Calculated properties

[r2SCAN+rVV10] one niobium atom on an unsupported GaSe monolayer with one selenium vacancy on the upper side, relaxed adsorption geometry, approach from above (remark: this method missed its lab check): z coordinate relative to the sheet's mid-plane = 2.81 Å
[r2SCAN+rVV10] free-standing monolayer h-BN with a Stone-Wales defect and one adsorbed Zr atom, at the energy maximum along the penetration reaction coordinate (remark: the atom heals the defect): z coordinate relative to the sheet's mid-plane = 1.68 Å, net Bader charge of Zr = 1.19 e, Hirshfeld atomic spin moment, Zr = 0.14 μ_B, N↑ − N↓ = 0.0 μ_B, minimum Zr–N distance = 2.21 Å, minimum Zr–B distance = 2.23 Å
[r2SCAN+rVV10] single Cr atom on suspended single-layer 1T-ZrS2 with one V_S in the top face, at its most stable site: z coordinate relative to the sheet's mid-plane = -1.92 Å, net Bader charge of Cr = 0.68 e, Hirshfeld atomic spin moment, Cr = 3.21 μ_B, N↑ − N↓ = 2 μ_B, minimum Cr–S distance = 2.27 Å, minimum Cr–Zr distance = 2.92 Å
[r2SCAN+rVV10] one rhenium atom on free-standing monolayer 1H-MoSe2 with a vacancy of one molybdenum and three of its selenium neighbours (cut from the upper face), relaxed adsorption geometry, approach from above (remark: this method missed its lab check): z coordinate relative to the sheet's mid-plane = -0.13 Å
[r2SCAN+rVV10] one Re atom on free-standing monolayer 1T-TiS2 with one S vacancy in the upper face, at the transition state for passing through: z coordinate relative to the sheet's mid-plane = -0.02 Å, net Bader charge of Re = 0.63 e, Hirshfeld atomic spin moment, Re = 0.31 μ_B, N↑ − N↓ = 1 μ_B, minimum Re–S distance = 2.23 Å, minimum Re–Ti distance = 2.56 Å
[r2SCAN+rVV10] one Re atom on free-standing monolayer h-BN with a 21.8° tilt boundary of pentagons and heptagons, with N-N bonds, at its deepest site: z coordinate relative to the sheet's mid-plane = -0.92 Å, net Bader charge of Re = 1.17 e, Hirshfeld atomic spin moment, Re = 0.83 μ_B, N↑ − N↓ = 1 μ_B, minimum Re–N distance = 1.90 Å, minimum Re–B distance = 2.00 Å
[r2SCAN+rVV10] one F atom on free-standing monolayer h-BN with a Stone-Wales defect, the relaxed defect's two sides differ, and one is called the upper, at its deepest site (remark: bonds of the sheet break open; new bonds form within the sheet; the atom heals the defect): signed height above the sheet's mid-plane = 1.79 Å, net Bader charge of fluorine = -0.84 e, magnetic moment on F within the projector augmented-wave sphere = 0.03 μ_B, minimum guest-to-sheet fluorine–boron distance r_min = 1.44 Å, largest shift in position of a sheet atom = 1.04 Å, total m_spin = 1 μ_B